First-principles data

formula & system & functional & remark & result \\
\hline
gallium zinc oxide (amorphous, 2 Ga per 1 Zn) & O atom (bonded to 2 Ga and 1 Zn; 2.90 Å from the defect) at an O vacancy with one H 2.8 Å away (charge -1; as H on metal; the missing O was bonded to 2 Ga and 1 Zn; the metals nearest to the vacant site are Ga at 1.5 Å, Ga at 1.5 Å, Zn at 2.6 Å, Ga at 3.5 Å and Zn at 3.5 Å) & DFT (r2SCAN) & such values missed their lab check; a learned potential made the glass; metals trap two of the electrons & nuclear quadrupole coupling constant C_Q of ¹⁷O 5.22 MHz; quadrupole asymmetry parameter η 0.86 \\
amorphous In-Ga-Zn oxide (In:Ga:Zn = 3:2:1) & O atom (bonded to 1 In and 2 Ga; 2.96 Å from the defect) at interstitial H (charge -1; as a hydroxyl; nearest metals Ga at 2.6 Å, Ga at 2.6 Å, In at 2.6 Å, Ga at 2.6 Å and In at 2.7 Å) & HSE06 on r2SCAN geometries & such values missed their lab check; a learned potential made the glass; it may ionize in a larger cell; metals trap two of the electrons, and in HSE06 such forms are almost never as stable as charge +1 & nuclear quadrupole coupling constant C_Q of ¹⁷O 5.99 MHz \\
amorphous In-Ga-Zn oxide (In:Ga:Zn = 1:4:1) & O atom (bonded to 1 In and 2 Ga at 1.81 to 2.10 Å), defect-free, quenched sample 3 & DFT (r2SCAN) & such values missed their lab check; a learned potential made the glass; the sign means little, as η is near 1 & nuclear quadrupole coupling constant C_Q of ¹⁷O 3.43 MHz; quadrupole asymmetry parameter η 1 \\
gallium zinc oxide (amorphous, 1 Ga per 1 Zn) & O atom (bonded to 3 Ga at 1.84 to 1.93 Å), defect-free, melt-quenched sample 4 & HSE06 on r2SCAN geometries & such values missed their lab check; a learned potential made the glass & nuclear quadrupole coupling constant C_Q of ¹⁷O 6.29 MHz \\